Computed values

Q: What does HSE06 give for a P atom occupying an O lattice site (PO) in rutile tin dioxide [P42/mnm] (spin state with total moment 0 μB for defect charge +7 and 1 μB for defect charge +6, metastable form of the defect at charge +6) (remark: it has rearranged away from the named sites; one charge is never the lowest (negative U); an unsure charge correction)?
A: The configuration coordinate displacement ΔQ for the +7/+6 transition is 3.20 amu^½ Å and the maximum ionic displacement between the +7 and +6 charge states is 0.17 Å.

Q: What does rev-vdW-DF2 give for the band of the antisymmetric Si-N stretch of NH2 bonded to two Si (one mode per cell) at the reacting site before the step N-MoF5* + N2H4 → N-MoF4(NHNH2)* + HF (earlier: MoF6 binds at N-H and loses F as HF; one surface proton had also moved) on (0001) surface of β-Si3N4 bearing 6.0 NH2 and 6.0 NH per square nanometer (1.5 nm² surface cell) (remark: not checked against measurements; less sure, as it couples to atoms that were held)?
A: The IR intensity per cell from the dynamic dipole normal to the surface is 2.9 km/mol.

Task: estimate the transition-state theory with Eckart tunneling on ωB97M-V//ωB97X-D3(BJ) result for the gas-phase reaction Ru(C2H5)Cp(CO)2 + Si(OH)(OSiH3)3 → Ru(C2H5)(OH)(CO)2 + Si(OSiH3)3(cyclo[CHCHCHCHCH]) (second reactant: a molecular model of a lone silanol; surface modeled: silica) (remark: not checked against measurements; another of the model's groups binds in the highest saddle, which may lie too low).
Answer: base-10 logarithm of the limiting high-pressure rate constant k_∞ in cm³ molecule⁻¹ s⁻¹ at 100 °C -48.1, base-10 logarithm of the limiting high-pressure rate constant k_∞ in cm³ molecule⁻¹ s⁻¹ at 200 °C -39.9, base-10 logarithm of the limiting high-pressure rate constant k_∞ in cm³ molecule⁻¹ s⁻¹ at 300 °C -34.9 and base-10 logarithm of the limiting high-pressure rate constant k_∞ in cm³ molecule⁻¹ s⁻¹ at 400 °C -32.2

Task: estimate the RPBE-D3//r2SCAN+rVV10 result for NiCp2 adsorbed on Si(111), with one H on each top Si atom (molecular adsorption, coverage 0.87 nm⁻²) (remark: not checked against measurements).
Answer: adsorption energy E_ads (negative = exothermic) -0.39 eV

Q: What does HSE06-D3(BJ)//r2SCAN+rVV10 give for the etch step Br2(g) → Br (on a further Br) + Br (on the site's neighbour Br and a further Br), with none of the surface's bonds parted (the first reaction of Br2 near the Ge-Ge back bond of (*Ge)3GeBr) on Ge(111), with one Br on each top Ge atom (1.25 nm² cell) (remark: its k-points omit Γ, so the gap may be too wide)?
A: The theoretical band gap of the thin slab before the reaction step, including surface states is 1.68 eV, the highest occupied level of the slab relative to the vacuum level before reaction is -6.07 eV, the energy of the lowest unoccupied state of the initial slab, referenced to vacuum is -4.39 eV, the theoretical band gap of the thin slab at the transition state, including surface states is 1.10 eV and the theoretical HOMO–LUMO gap of the thin slab with the reaction products adsorbed, including surface states is 1.50 eV.

Q: What does PBE0-D3(BJ)//ωB97X-D3(BJ) give for the gas-phase ligand exchange Ga(CH3)3 + Si(CH3)3(N(CH3)2) → Ga(N(CH3)2)(CH3)2 + Si(CH3)4 (remark: not checked against measurements)?
A: The activation enthalpy ΔH‡ at 298 K for the singlet pathway from isolated reactants is 103.9 kJ mol⁻¹.

Q: What does HSE06-D3(BJ)//r2SCAN+rVV10 with a CCSD(T) cluster correction give for the reaction CH3* + H* → CH4(g) (recombinative desorption) at two top atoms that face each other across a trough (Si-CH3 and Ge-H) on otherwise H-passivated Si(110) surface (cell area 1.25 nm²) (remark: r2SCAN+rVV10 missed its lab check on barriers)?
A: The activation barrier from the start of the path is 2.98 eV.

Q: What does LC-ωPBE-D3(BJ)/SMD//B3LYP-D4 give for the aqueous cleavage of the Si-O bond of Si(OH)2-O in the ring Si(OH)2O(SiH2O) (a cluster model of strained SiO2) by OH⁻ (3 further explicit waters, etchant at 1 mol/L, a second alternative to the lowest path found, associative path) (remark: this method missed its lab check)?
A: The ΔG‡(25 °C, largest rise from reactants or any earlier minimum) is 42.3 kJ mol⁻¹.

Q: What does ωB97X-D3(BJ) give for the transition state of the gas-phase protolysis Sc(Me-amd)Cp2 + CH3OH → Sc(Me-amd)(CH3O)Cp + CpH (singlet path; Me-amd: N,N'-dimethylacetamidinate)?
A: The length of the developing hydrogen–carbon bond is 1.32 Å and the forming-bond H-C Mayer BO is 0.56.

Task: estimate the PBEsol on HSE06 geometries result for Hf on Al's site next to Zn on Al's site in wurtzite AlN [P63mc] (charge -1, spin 1/2, about Cs symmetry, nucleus: Zn with 4 N at 2.00 to 2.05 Å, part of the defect, 3.05 Å from the atom with the most spin) (remark: the sign means little, as η is near 1).
Answer: ⁶⁷Zn quadrupolar coupling constant C_Q -8.21 MHz

Q: What does HSE06 on r2SCAN geometries give for an O atom (bonded to 1 In and 3 Ga; 3.38 Å from the defect) at an O vacancy (charge 0; the missing O was bonded to 3 In and 1 Ga; nearest metals In at 1.8 Å, In at 2.0 Å, Ga at 2.1 Å, In at 2.7 Å and Ga at 3.7 Å) in amorphous In-Ga oxide (In:Ga = 3:1) (remark: such values missed their lab check; a learned potential made the glass; it may ionize in a larger cell)?
A: The electric quadrupole coupling constant C_Q of the O-17 nucleus is 3.17 MHz.

Task: estimate the PBEsol on r2SCAN+rVV10 geometries result for a short-circuited Hf(0001)/ZrO2(001)/Hf(0001) capacitor with a polar Pca2_1 film (single-domain film of 8 cation planes, atomically sharp contacts to hcp hafnium strained to match it, polarization with respect to the cubic fluorite phase) (remark: the same calculation in r2SCAN+rVV10 missed its lab check; includes any change in the interface's bonding).
Answer: electron barrier with polarization pointing away from the electrode minus that with it pointing toward the electrode 0.15 eV

Task: estimate the RPBE//rev-vdW-DF2 result for the reaction HCOOH* → CHOH* + O* on Mo(110) precovered with 6.2 O per nm² (1.12 nm² cell) (remark: the barrier may be too high, as the path starts above the reactants' lowest state).
Answer: E_a from the adsorbed reactant 0.36 eV

Task: estimate the HSE06 at r2SCAN's lattice result for Li at an interstitial site (Li(i)) in zinc oxide (ZnO) (charge state +1, C_3v symmetry).
Answer: average distance between the defect Li atom and 3 neighboring O atoms 1.912 Å

Task: estimate the ωB97X-D3(BJ) result for the gas-phase oxidative addition Rh(EtCp)(CO) + PH3 → RhH(EtCp)(PH2)(CO).
Answer: Hirshfeld atomic charge q(Rh) in the product 0.27 e

Q: What does rev-vdW-DF2 give for the band of the rock of CH3 bonded to C (the higher in wavenumber of 2 such; one mode per cell) at the reacting site after the step O-H* + Hf(MeCp)2Me(OMe) → O-Hf(MeCp)Me(OMe)* + MeCpH on α-cristobalite SiO2(101) with 4.9 single silanols per nm² (1.6 nm² cell) (remark: such values missed their lab check in r2SCAN+rVV10; the product may have lower forms)?
A: The vibrational frequency in the harmonic approximation is 1015 1/cm.

Q: What does rev-vdW-DF2 give for Rh(MeCp)(chd) adsorbed on Rh(211) precovered with 7.9 NH per nm² (1.78 nm² cell, chd: 1,3-cyclohexadiene) (remark: this method missed its lab check on clean surfaces)?
A: The E_ads (negative if bound) is -1.00 eV.

Task: estimate the binary-encounter-Bethe (BEB) theory on G0W0 levels//ωB97X-D3(BJ) result for gaseous TiMeCl2 (name: dichloro(methyl)titanium) (remark: not checked against measurements).
Answer: electron-impact TICS at 70 eV 13.8 Å², electron-impact TICS at 100 eV 13.3 Å², electron-impact TICS at 200 eV 10.5 Å², electron-impact TICS at 500 eV 6.08 Å² and electron-impact TICS at 1000 eV 3.67 Å²

Task: estimate the r2SCAN molecular dynamics result for a recoiling P atom in indium phosphide (InP) [F-43m] (one 15.7 eV recoil event along [-0.08 -1 -0.75] in a 144-atom cell at 0 K, 4-fold coordinated by In, launched 33° from the vector to a bonded neighbour, initial line of flight passing 0.7 Å from the P atom 4.1 Å ahead).
Answer: number of surviving interstitials, off-site atoms and antisites 2, N_repl (same-species replacements) 1 and final PKA displacement 4.1 Å

Task: estimate the rev-vdW-DF2 result for HCOOH(ads) → CHOH(ads) + O(ads) on Ir(111) at a CO precoverage of 3.9 nm⁻² (supercell area of 1.03 nm²).
Answer: O-C bond length in the transition state (breaking bond) 2.04 Å, ν‡ (magnitude of the imaginary frequency, fixed slab) 322 1/cm, Bader charge on the adsorbate in the transition state (net) -0.53 e and zero-point energy contribution to the forward activation barrier -0.04 eV

Q: What does r2SCAN give for H interstitial defect in the vicinity of the orthorhombic HfO2(100)/a-SiO2 interface (d = 0.9 Å from interface 1 into a-SiO2, bonding: 1 O (q = +1), 1 Si (q = -1)) (remark: one site in one model; a metastable level in HSE06; the H stays a proton, with its electrons on the stack's own atoms; the same calculation in HSE06 missed its lab check)?
A: The E(0/-1) − E_v, orthorhombic HfO2 is 1.33 eV.

Q: What does RPBE on rescaled r2SCAN geometries give for an excess chlorine atom in a-Ru72B28 (one simulation cell, preferred (lowest-energy) site, with Ru at 2.24, 2.27, 2.30, 2.39, 2.68 Å, ZPE neglected) (remark: not checked against measurements; a most stable site has a host atom moved to another place, and a lower one may have been missed; a learned potential made the glass)?
A: The solution energy E_sol at the lowest-energy site (per atom, referenced to Cl2 gas) is 2.10 eV.

Q: What does binary-encounter-Bethe (BEB) theory on G0W0 levels//ωB97X-D3(BJ) give for gaseous W(CO)5(NCMe) (name: (acetonitrile)pentacarbonyltungsten) (remark: not checked against measurements)?
A: The Maxwellian electron-impact ionization rate coefficient at T_e = 2 eV is 1.9e-15 m³/s, the Maxwellian electron-impact ionization rate coefficient at T_e = 3 eV is 9.5e-15 m³/s, the Maxwellian electron-impact ionization rate coefficient at T_e = 5 eV is 4.5e-14 m³/s and the Maxwellian electron-impact ionization rate coefficient at T_e = 10 eV is 2e-13 m³/s.

Q: What does r2SCAN+rVV10 give for an isolated Al adatom on strained Ta(110) (in-plane ε_xx = ε_yy = −1.5%) (remark: not checked against measurements)?
A: The E_a for hopping along the fast-diffusion direction is 0.310 eV.

Task: estimate the HSE06 on r2SCAN geometries result for an In atom (bonded to 6 O; 3.89 Å from the defect) at an O vacancy with one H 2.5 Å away (charge -1; as H on metal; the missing O was bonded to 3 In; the metals nearest to the vacant site are In at 1.6 Å, In at 1.9 Å, In at 2.2 Å, Ga at 3.2 Å and In at 3.5 Å) in amorphous In-Ga-O with In:Ga = 1:1 (remark: such values missed their lab check, which had only other elements; a learned potential made the glass; metals trap two of the electrons, and in HSE06 such forms are almost never as stable as charge +1).
Answer: ¹¹⁵In quadrupolar coupling constant C_Q -180 MHz

Q: What does rev-vdW-DF2 give for the dissociation of Si(CH3)3(OC(CH3)(CHC(CH3)(O)))* into acac* and Si(CH3)3* on the Cu(111) surface (acac: acetylacetonate)?
A: The O-Si bond length in the transition state (breaking bond) is 2.10 Å, the ν‡ (magnitude of the imaginary frequency, fixed slab) is 180 1/cm, the Bader charge on the adsorbate in the transition state (net) is -0.34 e and the zero-point energy contribution to the forward activation barrier is -0.06 eV.

Q: What does DD-r2SCAN + one-dimensional multiphonon theory with HSE06 coupling give for a C-site vacancy (VC) in 3C-silicon carbide [F-43m] (total magnetization (μB): 1 for q = +1, 0 for q = 0) (remark: a lower electronic state was found; other routes probably dominate; depends on where the coupling is taken; such values missed their lab check badly, and real capture can be far faster)?
A: The electron capture cross section by direct multiphonon emission at 300 K for the defect in charge state +1 is 5.9e-19 cm².

Q: What does RPBE-D3//r2SCAN+rVV10 give for InMe3 adsorbed on bare tetragonal SrTiO3(001), TiO2-ended (coverage 0.83 per nm², reacted: split into InCH3 (on O) and 2 × CH3 (on Ti), 2 In-C bonds opened) (remark: not checked against measurements; the real surface's reconstruction is left out)?
A: The reactive adsorption energy from the gas (negative if exothermic) is -1.35 eV.

Q: What does HSE06 give for the vacancy–S complex (VB–SN) in cubic boron nitride (lowest formation energy configuration for each q) (remark: not checked against measurements)?
A: The hydrostatic strain-induced shift in formation energy for charge state q = -1 at ΔV/V = -1.5%, with E_F at the valence band maximum is 233 meV, the hydrostatic strain-induced shift in formation energy for charge state q = -1 at ΔV/V = +1.5%, with E_F at the valence band maximum is -238 meV, the change in defect formation energy at -2% biaxial strain in the (001) plane, most favorable orientation, charge state -1, Fermi level at the VBM is 336 meV, the change in defect formation energy at +2% biaxial strain in the (001) plane, most favorable orientation, charge state -1, Fermi level at the VBM is -721 meV, the formation enthalpy change of the defect in charge state -1 with uniaxial loading along [110] to -1% strain, preferred orientation, Fermi energy at the valence-band edge is -39 meV and the formation enthalpy change of the defect in charge state -1 with uniaxial loading along [110] to +1% strain, preferred orientation, Fermi energy at the valence-band edge is -273 meV.

Task: estimate the RPBE//rev-vdW-DF2 result for the reaction cyclo[CCCHCHCH]* → CCHCHCHC* on Al/Cu-terminated θ-CuAl2(101) (remark: not checked against measurements).
Answer: energy change of the surface reaction, each species adsorbed on its own 1.12 eV

Task: estimate the HSE06 on r2SCAN geometries result for InAlP2 (P-4m2) with Zn on 12.5% of the Al sites (1.4×10²¹ cm⁻³) (ordered alloy, periodic array of neutral dopants, at the undoped r2SCAN lattice, no spin-orbit coupling) (remark: this method missed its lab check).
Answer: hole Drude effective mass 0.643 m_0 and unscreened free-carrier plasma energy 1.71 eV

Task: estimate the HSE06 result for C on O's site next to La on Zr's site in HfZrO4 [Pc] (polar orthorhombic phase, Hf and Zr in alternate (001) planes, charge 0, spin 1/2, on the O site with 1 Hf and 2 Zr at a mean 2.11 Å, about C1 symmetry, nucleus: O with 2 Hf at 2.05 to 2.15 Å and 1 Zr at 2.14 Å, 2.86 Å from the atom with the most spin).
Answer: smallest-magnitude principal value of the ¹⁷O hyperfine tensor -6.70 MHz, principal component of A(¹⁷O) with the second-largest magnitude -6.78 MHz, principal component of A(¹⁷O) with the largest absolute value -15.9 MHz and core contribution to the ¹⁷O Fermi contact term 2.23 MHz